First-principles data

Sc8Ge3AsTe4 in R-3m; r2SCAN; tellurium 5p occupation number per atom: 4.7; occupied Te 5p band center relative to the Fermi level: -3.79 eV
Ni₂LaSi₂ in I4/mmm; r2SCAN; orbital-resolved DOS at E_F for La 5d (eV⁻¹ per La atom): 0.78; orbital-resolved DOS at E_F for La 4f (eV⁻¹ per La atom): 0.067; orbital-resolved DOS at E_F for Ni 3d (eV⁻¹ per Ni atom): 0.82; orbital-resolved DOS at E_F for Si 3p (eV⁻¹ per Si atom): 0.41